Calculations on the (10-10) surface of hcp Ir (P63/mmc) (14.3 Å film) with WC yield an electronic density of states near the Fermi level (within about 0.2 eV) of 1.377 states/eV per atom.
With SevenNet-l3i5 (machine-learned potential), we obtain for the (100) facet of intermetallic WMo (No. 65) (11.0 Å film) a γ_surf of 4.40 J/m².